We ran optB88-vdW on CoNi2CuAl4 (Pmmm) and found that its volume is 12.2 Å³/atom.
When Rb2NaKH4 (Cmmm) is calculated with DFT-r2SCAN, the volume is 23.1 Å³/atom.
When In3Ga2Al2As7 (R3m) is calculated with DFT-r2SCAN, the lowest optical phonon at the zone centre (negative if imaginary) is 30.19 cm⁻¹, the mean lattice thermal conductivity at 300 K is 16.93 W/(m K), the lattice thermal conductivity across the c axis at 300 K is 20.17 W/(m K), the lattice thermal conductivity along the c axis at 300 K is 10.44 W/(m K) and the mean lattice thermal conductivity at 300 K with a single isotope of each element is 17.01 W/(m K).
When V3Ag (Pm-3n) is calculated with DFT-r2SCAN, the calculated band gap is 0.00 eV.
We ran DFT-PBEsol on CaAg4P2 (Cmmm) (at 10 GPa) and found that its density of states within about 0.2 eV of the Fermi level is 0.235 states/eV per atom.
When AuAgBr6 (R-3) is calculated with r2SCAN+rVV10 (remark: doubtful: it includes the strain energy of another functional's geometry), the energy of formation is -0.32 eV/atom.
We ran MACE-MPA-0 (machine-learned potential) on ordered Mg0.25Hg0.75O (Cmcm) (remark: doubtful: it relaxed to a cell whose proportions differ from the given one's by over 8%) and found that its bulk modulus is 77 GPa.
When NaIn2GaCl4 (P2/m) is calculated with DFT-r2SCAN, the density is 3.389 g/cm³, the mean distance to the nearest neighbour is 2.967 Å, the lattice constant a is 7.390 Å, the lattice constant b is 4.216 Å, the lattice constant c is 7.684 Å and the β of the conventional cell is 108.2 °.
We ran r2SCANh on MgZn3Se3Te (R3m) and found that its calculated band gap is 1.79 eV.
We ran rVV10 on TiPH (F-43m) and found that its volume is 14.5 Å³/atom.
We ran AK13 on MgGaAlSe2Te2 (P1) and found that its mean electron mass is 0.67 m_e.
When PdPt5Cu2 (I4/mmm) is calculated with DFT-PBEsol (remark: without LO-TO splitting), the top optical phonon is 243 cm-1.
We ran PET-MAD-S 1.6+D3(BJ) (machine-learned potential) on ordered Ga0.5Al0.5P (P21/m) and found that its energy of formation is -0.41 eV/atom.
We ran DFT-PBEsol on LaYCo2Ge2Si4 (Amm2) and found that its energy of formation is -0.72 eV/atom.
When Hf2TiCoV4Ge4 (Amm2) is calculated with DFT-PBEsol, the density of states within about 0.4 eV of the Fermi level is 0.744 states/eV per atom and the highest zone-centre vibration of the computed cell is 337.4 cm⁻¹.
When TaNbMo2C3 (R3m) is calculated with DFT-PBEsol, the elastic constant C33 is 476.4 GPa, the elastic constant C44 is 110.4 GPa, the Poisson's ratio (Hill average) is 0.295, the longitudinal speed of sound in a polycrystal is 6.800 km/s, the transverse speed of sound in a polycrystal is 3.667 km/s and the elastic Debye temperature is 538.0 K.